According to r²SCAN, La₂MgTcO₆ [C2/m] has a mean atomic volume of 12.5 Å3/atom. According to r²SCAN, CaNpO₂(SeO₃)₂ [P1̄] has a mean atomic volume of 15.3 Å3/atom. At the r²SCAN level, Au8In2Al3 [Cmmm] shows a mean atomic volume of 19.4 Å3/atom. At the r²SCAN level, TiTaFe₄ [F4̄3m] shows a mean atomic volume of 13.3 Å3/atom. At the r²SCAN+rVV10 level, lead(IV) sulfide (PbS₂) [Pnnm] shows a mean atomic volume of 27.5 Å3/atom. According to r²SCAN, BeAsH [Pmc2₁] has a mean atomic volume of 13.0 Å3/atom. At the r²SCAN level, Ba₂Pd₃AgGe₄ [P4̄m2] shows a mean atomic volume of 21.5 Å3/atom. According to r²SCAN, Ti4Nb3Pt2 [P-3m1] has a mean atomic volume of 16.2 Å3/atom.